[PBE0-D3(BJ)//ωB97X-D3(BJ)] the gas-phase dissociative electron attachment e⁻ + GeMe3(NH2) → GeMe2(NH2)⁻ + CH3 (remark: not checked against measurements): thermochemical threshold at 0 K = 2.12 eV
[r²SCAN-D4//ωB97X-D3(BJ)] dissociative electron ionisation of an isolated CH2FCHF2 molecule into CH2FCHF⁺, atomic fluorine and 2 outgoing electrons, parent molecule: 1,1,2-trifluoroethane: thermochemical threshold at 0 K = 13.44 eV
[CCSD(T)//ωB97X-D3(BJ)] gas-phase dissociative ionization e⁻ + BCl3(SMe2) → BCl3⁺ + Me2S + 2 e⁻ (remark: not checked against measurements): thermochemical threshold at 0 K = 12.20 eV
[ωB97M-V//ωB97X-D3(BJ)] electron-induced dipolar dissociation of gaseous CoHCl2 into Cl⁻ and rearranged CoHCl⁺ (remark: not checked against measurements; unsure, as CCSD(T) disagrees): thermochemical threshold at 0 K = 7.53 eV
[ωB97M-V//ωB97X-D3(BJ)] gas-phase dissociative electron attachment e⁻ + CF2=C=CF2 → C3F3⁻ + F, parent molecule: tetrafluoroallene (remark: not checked against measurements): thermochemical threshold at 0 K = 2.99 eV
[ωB97M-V//ωB97X-D3(BJ)] gas-phase dissociative electron attachment e⁻ + AlH3(NCMe) → AlH3⁻ + MeCN, NCMe: acetonitrile (remark: not checked against measurements): thermochemical threshold at 0 K = 0.60 eV
[ωB97M-V//ωB97X-D3(BJ)] gas-phase ion-pair formation e⁻ + BH(OEt) → B(OEt)⁺ + H⁻ + e⁻ (remark: not checked against measurements): thermochemical threshold at 0 K = 10.31 eV
[B2GP-PLYP-D3(BJ)//ωB97X-D3(BJ)] gas-phase dissociative electron attachment e⁻ + HfF3(NMe2) → HfF2(NMe2)⁻ + F (remark: not checked against measurements): thermochemical threshold at 0 K = 6.13 eV
[B2GP-PLYP-D3(BJ)//ωB97X-D3(BJ)] Cl⁻ + CoCl2⁺ ion-pair channel of gas-phase CoCl3 under electron impact (remark: not checked against measurements): thermochemical threshold at 0 K = 8.76 eV
[CCSD(T)//ωB97X-D3(BJ)] the gas-phase dissociative ionization e⁻ + TiHF → TiF⁺ + H + 2 e⁻ (remark: not checked against measurements): thermochemical threshold at 0 K = 9.82 eV
[ωB97M-V//ωB97X-D3(BJ)] gas-phase dissociative ionization e⁻ + MoCp(allyl)(CO) → MoCp(allyl) + CO⁺ + 2 e⁻ (remark: not checked against measurements; a ground state's spin is unsure): thermochemical threshold at 0 K = 15.92 eV
[B2GP-PLYP-D3(BJ)//ωB97X-D3(BJ)] the gas-phase dissociative electron attachment e⁻ + GeHFCl2 → GeHFCl + Cl⁻ (remark: not checked against measurements): thermochemical threshold at 0 K = 0.51 eV
[r²SCAN-D4//ωB97X-D3(BJ)] the gas-phase dissociative electron attachment e⁻ + GeH2(NH3) → GeH(NH3) + H⁻ (remark: not checked against measurements): thermochemical threshold at 0 K = 2.25 eV
[B2GP-PLYP-D3(BJ)//ωB97X-D3(BJ)] gas-phase ion-pair formation e⁻ + EtCOOH → CH3CH2CO⁺ + OH⁻ + e⁻, parent molecule: propionic acid (remark: not checked against measurements): thermochemical threshold at 0 K = 9.55 eV
[B2GP-PLYP-D3(BJ)//ωB97X-D3(BJ)] gas-phase dissociative electron attachment e⁻ + TeHMe → TeMe⁻ + H (remark: not checked against measurements): thermochemical threshold at 0 K = 0.99 eV
[ωB97M-V//ωB97X-D3(BJ)] the gas-phase dissociative ionization e⁻ + In(CF3)3 → In(CF3)2⁺ + CF3 + 2 e⁻ (remark: not checked against measurements): thermochemical threshold at 0 K = 10.18 eV